Simulation summary

## HfTi2O, (100) slab, about 9 Å thick (on the ordered crystal's own axes), with Mo for the outermost Ti
HSE06 results
density of states within about 0.2 eV of the Fermi energy: 0.448 states/eV per atom

## Ca3Ag2Zn2P4 [P-3m1, #164], Na on the Ca site (Na_{Ca}) (next to 3 Ag, 6 P and 3 Zn), 1 in 9
BEEF-vdW results
density of states within about 0.4 eV of the Fermi energy: 0.089 states/eV per atom

## Cs4NiO4 [C2/m, #12]
optPBE-vdW results
remark: doubtful: it includes the strain energy of another functional's geometry
formation energy per atom: -1.2 eV/atom

## Ca8PN4 [F-43m, #216]
r2SCAN results
remark: doubtful: it includes the strain energy of another functional's geometry
formation energy per atom: -0.9 eV/atom

## Co2ZrGe2(1 0 0) [I4/mmm, #139], 5.7 Å film
HSE06 results
density of states within about 0.2 eV of the Fermi energy: 0.541 states/eV per atom

## Al2AsBi [I-42d, #122]
TPSS results
remark: doubtful: it includes the strain energy of another functional's geometry
formation energy per atom: -0.2 eV/atom

## A15 Nb3Si [Pm-3n, #223], Mn on the Si site (Mn_{Si}), 12.5% Mn
mBEEF results
density of states within about 0.4 eV of the Fermi energy: 0.898 states/eV per atom

## ScNbSi [P4/nmm, #129], neutral Nb-site vacancy (V_{Nb}), 24-atom cell
r2SCAN results
remark: doubtful: the average over energy may be far from the value at the Fermi level itself, and can even change the other way
density of states within about 0.4 eV of the Fermi energy: 0.725 states/eV per atom

## W2CrTeO12 [P1, #1], neutral O-site vacancy (V_{O}) (site 10 of 12), 32-atom cell, from the pure elements
HSE06 results
E_f: 1.8 eV

## RhPd2Cu5 [I4/mmm]
PBEsol results
density of states within about 0.4 eV of the Fermi energy: 0.941 states/eV per atom

## NbCo4Ni [F-43m, #216], Ta on the Nb site (Ta_{Nb}), 1 in 4
mBEEF results
density of states within about 0.4 eV of the Fermi energy: 0.942 states/eV per atom
near-E_F spin polarization: -53.76 %
net magnetic moment of the simulation cell (spin only): 22.96 Bohr magnetons
maximum atom-resolved spin moment: 1.621 Bohr magnetons

## BaCaP2 [P-6m2, #187]
HSE06 results
calculated E_gap: 0.9 eV